Computed values

Calculations on rhombohedral CrRu2Pb [R-3m] (using the CrRu2Sn cell parameters) with PBEsol yield a magnetic moment of 0.00 μB per atom.
Calculations on hexagonal TiPtCu [P-6m2] with PBEsol yield a density of states within about 0.2 eV of the Fermi level of 0.953 states/eV per atom, a mean Fermi velocity of 4.099 10⁵ m/s, a shear modulus (Hill average) of 38.97 GPa, a Young's modulus (Hill average) of 109.7 GPa, an elastic constant C11 of 294.7 GPa and an elastic constant C12 of 222.4 GPa.
With PBEsol, we obtain for trigonal Be3Zn3S5Se [P3m1] a volume of 17.1 Å³ per atom.
With PBEsol, we obtain for In2BP3 [Imm2] (remark: without LO-TO splitting) a highest zone-center phonon of 689 cm⁻¹.